Calculated properties

When Si-site Mg neighboring Si-site As in 4H-silicon carbide (4H polytype, charge -1, on the Si site with 4 C at 1.88 to 1.89 Å, atom: Mg with 4 C at 2.07 to 2.09 Å, part of the defect) is calculated with PBEsol ΔSCF on r²SCAN geometries (remark: such values missed their lab check, which had only other elements; the frozen core may make Mg's shifts 10 to 20% too large), the Mg 2p core-level shift with respect to Mg_Si in the -2 charge state is 0.40 eV.
When Mg-site Pt in magnesia (MgO) (Fm3̄m) (charge -2, atom: Mg with 4 O at 1.98 to 2.17 Å and 1 Pt at 2.34 Å, 2.3 Å from the defect) is calculated with PBEsol ΔSCF on r²SCAN geometries (remark: such values missed their lab check, which had only other elements; the frozen core may make Mg's shifts 10 to 20% too large), the binding-energy shift of the Mg 2p photoemission peak from its position in the defect-free material is -1.22 eV.
When the Ga self-interstitial neighboring Ga-site Mg in beta-gallia (C2/m) (charge 0, on the Ga site with 6 O at 1.94 to 2.08 Å, atom: Mg with 6 O at 1.90 to 2.24 Å and 1 Ga at 2.56 Å, part of the defect) is calculated with r²SCAN ΔSCF (remark: such values missed their lab check, which had only other elements; the frozen core may make Mg's shifts 10 to 20% too large), the Mg 2p core-level shift with respect to Mg_Ga in the -1 charge state is 1.10 eV, the initial-state component of the Mg 2p XPS chemical shift, referenced to magnesium substituting for gallium in the -1 charge state is 1.18 eV and the final-state component of the Mg 2p CLS (vs. Mg_Ga with q = -1) is -0.08 eV.
We ran r²SCAN ΔSCF on Mg on Si's site next to interstitial Li in α-quartz SiO2 (P3221) (charge -1, atom: Mg with 4 O at 1.86 to 1.95 Å, part of the defect) (remark: such values missed their lab check, which had only other elements; the frozen core may make Mg's shifts 10 to 20% too large) and found that its Mg 2p core-level shift with respect to Mg_Si in the -2 charge state is 1.37 eV, its initial-state component of the Mg 2p XPS chemical shift, referenced to magnesium substituting for silicon in the -2 charge state is 1.35 eV and its final-state component of the Mg 2p CLS (vs. Mg_Si with q = -2) is 0.02 eV.
We ran PBEsol ΔSCF on r²SCAN geometries on Mg on Ga's site next to a vacancy of P in zinc-blende GaP (F-43m) (charge 0, atom: Mg with 3 P at 2.49 to 2.51 Å, part of the defect) (remark: such values missed their lab check, which had only other elements; one k-point can split like atoms by about 0.3 eV; the frozen core may make Mg's shifts 10 to 20% too large) and found that its Mg 2p core-level shift with respect to Mg_Ga in the -1 charge state is 1.09 eV.
We ran PBEsol ΔSCF on r²SCAN geometries on As on C's site next to Mg on C's site in C (Fd-3m) (charge -1, atom: Mg with 9 C at 1.82 to 2.25 Å and 1 As at 2.16 Å, part of the defect) (remark: such values missed their lab check, which had only other elements; one k-point can split like atoms by about 0.3 eV; the frozen core may make Mg's shifts 10 to 20% too large) and found that its Mg 2p core-level shift with respect to Mg_C in the -2 charge state is 2.55 eV.
When In-site Mg neighboring In-site Mg in bixbyite indium sesquioxide (Ia3̄) (charge 0, on the In site with 6 O at 2.13 to 2.23 Å, atom: Mg with 6 O at 2.04 to 2.12 Å, part of the defect) is calculated with HSE06 ΔSCF on r²SCAN geometries (remark: such values missed their lab check, which had only other elements; the frozen core may make Mg's shifts 10 to 20% too large), the Mg 2p core-level shift with respect to Mg_In in the -1 charge state is 0.40 eV.
We ran r²SCAN ΔSCF on Zr-site Sc neighboring Zr-site Mg in monoclinic zirconium oxide (charge -1, atom: Mg with 7 O at 2.04 to 2.32 Å, part of the defect) (remark: such values missed their lab check, which had only other elements; the frozen core may make Mg's shifts 10 to 20% too large) and found that its Mg 2p core-level shift with respect to Mg_Zr in the -2 charge state is 0.33 eV, its initial-state component of the Mg 2p XPS chemical shift, referenced to magnesium substituting for zirconium in the -2 charge state is 0.33 eV and its final-state component of the Mg 2p CLS (vs. Mg_Zr with q = -2) is 0.00 eV.
We ran r²SCAN ΔSCF on Mg on Al's site next to a vacancy of Al in rhombohedral LaAlO3 (R-3c) (charge -2, atom: Mg with 5 O at 1.94 to 1.99 Å, part of the defect) (remark: such values missed their lab check, which had only other elements; the frozen core may make Mg's shifts 10 to 20% too large) and found that its Mg 2p core-level shift with respect to Mg_Al in the -1 charge state is 0.58 eV, its initial-state component of the Mg 2p XPS chemical shift, referenced to magnesium substituting for aluminum in the -1 charge state is 0.58 eV and its final-state component of the Mg 2p CLS (vs. Mg_Al with q = -1) is 0.00 eV.
We ran PBEsol ΔSCF on r²SCAN geometries on a vacancy on the P sublattice neighboring In-site Mg in zinc-blende indium(III) phosphide (charge +2, atom: Mg with 3 P at 2.44 Å, part of the defect) (remark: such values missed their lab check, which had only other elements; one k-point can split like atoms by about 0.3 eV; the frozen core may make Mg's shifts 10 to 20% too large) and found that its Mg 2p core-level shift with respect to Mg_In in the -1 charge state is 1.28 eV.